Calculated properties

## bare W(110), reaction HfCl4 → HfCl3* + Cl* at a full inhibitor layer of hexafluoroacetylacetone (enol) (bound by Hhfac → C5HO2F6* + ½ H2; 2.0 per nm²), less one molecule per cell,, 1.48 nm² cell
r2SCAN+rVV10 results
Bader charge of the reacting W atom at the transition state: 0.20 e
Bader charge of the reacting Hf atom at the transition state: 1.85 e
Bader charge of the reacting Cl atom at the transition state: -0.59 e